First-principles data

crystal & symmetry & case & theory & remark & result & experiment \\
\hline
Ba₂Pd₆GaAl (112̄0) surface & R3̄, No. 148 & 13.3 Å thin film & HISS & - & electronic density of states near the Fermi level (within about 0.2 eV) 0.296 states/eV per atom & - \\
RhZnSn & F-43m & (110) surface, 4.3 Å film & DFT-r2SCAN & - & E_vac − E_F 4.5 eV & - \\
Ba3Ti4O9 & R-3m & Cs substituting for Ba (12-fold site), 1 in 6 & DFT-r2SCAN & - & electronic density of states near the Fermi level (within about 0.4 eV) 0.269 states/eV per atom; DOS spin polarization near E_F 76.45 %; net spin magnetisation per cell 6.997 Bohr magnetons; highest spin magnetic moment among all atomic sites 0.683 Bohr magnetons & - \\
La3Co7Ga2 & C2/m & Si substituting for Ga, 1 in 6 & DFT-PBEsol & - & cell length a 9.019 Å; unit cell dimension b 5.207 Å; cell length c 8.233 Å; average nearest-neighbor distance at the 6-coordinate dopant site 2.337 Å; atomic volume change ΔΩ/Ω_0 -0.283 % & - \\
Ba₆NO₃F₂ & C2/m, No. 12 & - & SevenNet-0 (machine-learned potential) & - & atomic volume 23 Å^3/atom & - \\
Nb₂V₂B₃ & C2/m, No. 12 & - & DFT-r2SCAN & - & cell length a 10.56 Å; unit cell dimension b 3.180 Å; cell length c 5.281 Å; ρ_calc 6.181 g/cm³; mean nearest-neighbour (NN) spacing 2.132 Å; β (conventional cell) 104.0 degrees & - \\
cupric molybdate-III (001) surface & - & 11.6 Å thin film & DFT-HSE06 & not the ground state & EA 5.3 eV & - \\
Ti₂CrCo & Fm3̄m, No. 225 & Zr at the Ti position (ZrTi), 1/16 substitution & DFT-r2SCAN & doubtful & electronic density of states near the Fermi level (within about 0.4 eV) 0.957 states/eV per atom; DOS spin polarization near E_F -33.02 %; net spin magnetisation per cell 17.26 Bohr magnetons; highest spin magnetic moment among all atomic sites 2.649 Bohr magnetons & - \\
NaYSSe & R3m, No. 160 & P at the Se position (PSe), 1/7 substitution & DFT-r2SCAN & - & cell length a 4.036 Å; cell length c 20.45 Å; average nearest-neighbor distance at the 6-coordinate dopant site 2.893 Å; atomic volume change ΔΩ/Ω_0 -0.228 % & - \\
YZr₃Cu₂ & P4mm, No. 99 & - & DFT-r2SCAN & - & atomic volume 20 Å^3/atom & - \\
MgZn2S3 & I-4m2 & (100) surface, 5.8 Å film & HSE06@PBE & - & EA 3.1 eV & - \\
CdZnPb2As4 & I-4 & - & SG4 & - & electronic density of states near the Fermi level (within about 0.4 eV) 0.130 states/eV per atom & - \\
ZrRh₅P & P4/mmm, No. 123 & neutral H interstitial (Hᵢ), 28-atom host supercell, chemical potentials taken from the elemental phases & SG4 & - & defect formation energy -0.4 eV & - \\
Ta₂Ni₃ (100) surface & P4/nmm, No. 129 & 9.4 Å thin film & r²SCAN+SOC & - & E_vac − E_F 4.2 eV & - \\
Bi2TaNbO8 & P2 & - & HSE06+BSE & - & reflectivity at 589 nm 19.88 %; index of refraction n for 589 nm light 2.610 & - \\
ZrTiGe₄O₁₂ & C2, No. 5 & neutral Li interstitial (Liᵢ), supercell size: 36 atoms & vdW-DF & - & net spin magnetisation per cell 1 Bohr magnetons; highest spin magnetic moment among all atomic sites 0.754 Bohr magnetons & - \\
TaNb₂W₂Mo & Amm2, No. 38 & - & r²SCAN+SOC & - & electronic density of states near the Fermi level (within about 0.2 eV) 0.629 states/eV per atom & - \\
Rb₂ZrCl₄Br₂ (010) surface & C2/m, No. 12 & 7.2 Å thin film & rev-vdW-DF2 & - & EA 3.8 eV & - \\
Nb₂Te & P4/nmm, No. 129 & neutral vacancy on the Nb sublattice (VNb) (13-fold site), 24-atom host supercell, Te-rich regime & rVV10 & - & defect formation energy 1.2 eV & - \\
TaNbC2 & I41/amd & - & r²SCAN+SOC & - & ΔH_f -0.7 eV per atom & - \\
CrClBr₂ & C2/m, No. 12 & 2D sheet, 2L & HLE17 & - & magnetization M 0.8 μ_B/atom & - \\
SrPdSi₃ & I4mm, No. 107 & - & DFT-HSE06 & doubtful: it includes the strain energy of another functional's geometry & ΔH_f -0.5 eV per atom & - \\
chalcopyrite AgInS2 & I-42d & Ta substituting for Ag, 1 in 10 & DFT-PBEsol & - & substitution energy 2.0 eV & - \\
CoNiSn₄ (112̄0) surface & R3̄m, No. 166 & 6.5 Å thin film & DFT (LDA) & doubtful: it includes the strain energy of another functional's geometry & E_surf 1.0 J m-2 & - \\
InAlS₃ & C2/m, No. 12 & - & optPBE-vdW & - & ΔH_f -0.9 eV per atom & - \\
2H-copper aluminum dioxide & P6₃/mmc, No. 194 & Na at the Cu position (NaCu), x_Na = 5.56% & DD-RSH-CAM & - & computed widest band gap in the vicinity of the Fermi level 4.320 eV; computed energy gap between occupied and unoccupied states 4.320 eV & - \\
Ga2AlN2P & P3m1 & Sn substituting for Ga (next to 4 N), 1 in 8 & DFT-HSE06 & - & electronic density of states near the Fermi level (within about 0.4 eV) 0.093 states/eV per atom & - \\
SrCaSb & I4/mmm, No. 139 & Sn at the Sb position (SnSb), 1/10 substitution & B1WC & - & net spin magnetisation per cell 1 Bohr magnetons; highest spin magnetic moment among all atomic sites 0.027 Bohr magnetons & - \\
Au₃InSbBi (100) surface & P2₁/m, No. 11 & 14.8 Å thin film & DFT (LDA) & - & electronic density of states near the Fermi level (within about 0.2 eV) 0.406 states/eV per atom & - \\
SrBi₂O₆ & P3̄1m, No. 162 & Ba at the Sr position (BaSr), 1/6 substitution & RS-DDH & - & computed widest band gap in the vicinity of the Fermi level 3.467 eV; computed energy gap between occupied and unoccupied states 3.467 eV & undoped SrBi2O6 (P-31m): optical gap 1.93 eV (diffuse reflectance) \\
Fe2Ge & - & (110) film, about 11 Å thick & DFT-r2SCAN & - & electronic density of states near the Fermi level (within about 0.2 eV) 0.483 states/eV per atom; DOS spin polarization near E_F -34.09 %; highest spin magnetic moment among all atomic sites 2.792 Bohr magnetons & - \\
TiTaWMo & F4̄3m, No. 216 & Re at the Mo position (ReMo), 1/8 substitution & DFT-PBEsol & - & substitution energy -0.6 eV & - \\